RPBE//rev-vdW-DF2 gives *MoOCl → *MoCl + *O on Mo(110) predosed with oxygen to 10.7 atoms nm⁻² (in-plane cell area 1.12 nm²) (remark: the layer rearranges into a higher form than its reference, and a lower one may exist; the layer has a lower arrangement that the search missed; the barrier may be too high, as the path starts above the reactants' lowest state; the saddle has no imaginary mode on a rigid slab) an activation barrier relative to the adsorbed reactant of 1.08 eV.
rev-vdW-DF2 gives the breakup of surface-bound RhCl(PF3)2 into adsorbed RhCl(PF3) and PF3 fragments on the (111) face of rhodium already carrying 3.8 NH per square nanometer (in-plane cell area 1.57 nm²) (remark: this method missed its lab check on clean surfaces' barriers; it may split as it lands) an activation barrier relative to the adsorbed reactant of 0.26 eV.
optB88-vdW//rev-vdW-DF2 gives CH2NH2* → CH2* + NH2* on Si-terminated RhSi(011) (MnP-type, b < a < c) (remark: the same calculation in rev-vdW-DF2 missed its lab check) an activation barrier relative to the adsorbed reactant of 0.83 eV.
RPBE//rev-vdW-DF2 gives the reaction Ru(chd)(CO)3* → Ru(CO)3* + chd* on Ru(0001) precovered with 10.1 H per nm² (1.59 nm² cell, chd: 1,3-cyclohexadiene) (remark: the barrier may be too high, as the path starts above the reactants' lowest state; the search may have missed a lower arrangement of the layer; only an estimate, as no saddle converged) an activation barrier relative to the adsorbed reactant of 1.82 eV and an ETS − E(gas-phase reactant) of 1.34 eV.
RPBE//rev-vdW-DF2 gives NHNH* dissociation to NHN* + H* at the (111) surface of copper an activation barrier relative to the adsorbed reactant of 1.15 eV and an ETS − E(gas-phase reactant) of 1.06 eV.
r²SCAN+rVV10//rev-vdW-DF2 predicts that CH2NH* dissociation to CH2N* + H* at the (111) surface of iridium (remark: the same calculation in rev-vdW-DF2 missed its lab check) has an activation barrier relative to the adsorbed reactant of 1.23 eV and an ETS − E(gas-phase reactant) of -0.95 eV.